Calculated properties

With hybrid DFT (HSE06), we obtain for the Mg2SeTe (11-20) surface in R3m (10.9 Å film) a surface energy per unit area of 0.4 J m⁻².
Calculations on the baryte-type CsMnO4 (001) surface (11.9 Å film) with r2SCAN+rVV10 yield a surface energy per unit area of 0.2 J m⁻².
With hybrid DFT (HSE06), we obtain for the Sr2Cu3Al6 (10-10) surface in P-62m (13.4 Å film) (remark: doubtful: it includes the strain energy of another functional's geometry) a surface energy per unit area of 0.9 J m⁻².
With r2SCAN+D3(BJ)-ATM, we obtain for the (100) surface of CaAu2In2 in I4/mmm (8.6 Å film) a surface energy per unit area of 0.9 J m⁻².
With hybrid DFT (HSE06), we obtain for the CaRhP (110) surface in I41md (10.2 Å film) (remark: doubtful: it includes the strain energy of another functional's geometry) a surface energy per unit area of 1.0 J m⁻².
With DFT (LDA), we obtain for the Mg3Au2Ag2 (11-20) surface in R-3m (9.2 Å film) (remark: doubtful: it includes the strain energy of another functional's geometry) a surface energy per unit area of 1.3 J m⁻².
With DFT-PBEsol, we obtain for the Rh2NiAl (110) surface in Fm-3m (10.4 Å film) a surface energy per unit area of 2.2 J m⁻².
With r2SCAN+rVV10, we obtain for the Ta3Ga2N (001) surface in P4132 (7.0 Å film) a surface energy per unit area of 2.6 J m⁻².
Calculations on the (11-20) surface of MnPbTeO6 in P312 (10.2 Å film) with r2SCAN+rVV10 (remark: not the ground state; doubtful: it includes the strain energy of another functional's geometry) yield a surface energy per unit area of 1.3 J m⁻².
Calculations on the (11-20) surface of FeIr2 in P-3m1 (6.7 Å film) with MACE-MPA-0 (machine-learned potential) yield a surface energy per unit area of 2.7 J m⁻².
Calculations on the (110) surface of NbRh4Al5 in P4/mmm (6.3 Å film) with DFT-PBEsol yield a surface energy per unit area of 2.1 J m⁻².
Calculations on the (010) surface of MnAl2 in Fddd (5.9 Å film) with DFT (r2SCAN) (remark: doubtful) yield a surface energy per unit area of 1.6 J m⁻².
Calculations on the half-Heusler ErNiSb (110) surface (4.4 Å film) with DFT-PBEsol yield a surface energy per unit area of 1.2 J m⁻².
With PET-MAD-S 1.6 (machine-learned potential), we obtain for the (010) surface of AgGeSiP3 in Cm (5.6 Å film) a surface energy per unit area of 0.7 J m⁻².
With hybrid DFT (HSE06), we obtain for the Ca5Au2 (001) surface in C2/c (3.8 Å film) (remark: doubtful: it includes the strain energy of another functional's geometry) a surface energy per unit area of 0.6 J m⁻².
With HISS, we obtain for the TiNb2C (10-10) surface in P63/mmc (10.6 Å film) (remark: doubtful: it includes the strain energy of another functional's geometry) a surface energy per unit area of 2.8 J m⁻².